Calculated properties

compound & symmetry & case & theory & remark & result \\
\hline
BaSrTi2O6 & Fm-3m & - & DFT (PBEsol) & - & effective mass of electrons 0.55 mₑ \\
monoclinic HfTi$_{2}$VO$_{8}$ & Pm, no. 6 & - & r2SCAN meta-GGA & - & ΔH$_{f}$ -3.22 eV atom⁻¹ \\
monoclinic WSiC$_{2}$ & Pm, no. 6 & - & PET-OMAD-S (machine-learned potential) & - & V/N 11.6 Å³ per atom \\
cubic AgCuPdBi & F-43m, no. 216 & - & PET-MAD-S 1.6 (machine-learned potential) & - & ΔH$_{f}$ 0.12 eV atom⁻¹ \\
trigonal Cu$_{2}$AlGaO$_{4}$ & P-31m, no. 162 & - & PBE+D4 & doubtful: it includes the strain energy of another functional's geometry & ΔH$_{f}$ -1.72 eV atom⁻¹ \\
monoclinic TiVO$_{4}$ & Pc, no. 7 & (001)-plane biaxial strain: +1.5% & DFT (PBE) & - & cell length a 5.576 Å; lattice parameter b 4.680 Å; unit cell dimension c 5.425 Å; mass density 4.230 g/cm3; average nearest-neighbor distance 1.848 Å; minimum distance from V to its nearest neighbors 1.837 Å \\
tetragonal In$_{2}$AlSb$_{3}$ & I-4m2, no. 119 & (001)-plane biaxial strain: -0.5% & PET-OMat-S (machine-learned potential) & without LO-TO splitting & highest-frequency Γ mode without LO–TO splitting 296 cm^-1 \\
monoclinic Zr$_{3}$CN$_{2}$ & C2/m, no. 12 & +3% axial strain in the [100] direction & rSCAN & - & density of states within about 0.4 eV of the Fermi energy 0.289 states/eV per atom \\
Na4FeB2O6 & Pnnm & - & PBE+U & - & ΔH$_{f}$ -2.21 eV atom⁻¹ \\
cubic K$_{2}$AgFeF$_{6}$ & Fm-3m, no. 225 & - & LDA+U & not the ground state & highest spin moment of any atom 4.344 Bohr magnetons \\
rhombohedral Al$_{2}$SeTe$_{2}$ & R-3m, no. 166 & - & DFT-LDA & - & density of states within about 0.2 eV of the Fermi energy 0.276 states/eV per atom \\
tetragonal TiO$_{2}$ & P4$_{2}$/nmc, no. 137 & - & DFT (PBEsol) & doubtful: the cell is unstable against strain in DFT & elastic constant C$_{11}$ 299.2 GPa; elastic constant C$_{12}$ 330.9 GPa; elastic constant C$_{13}$ 67.39 GPa; elastic constant C$_{33}$ 193.6 GPa; elastic constant C$_{44}$ -152.0 GPa \\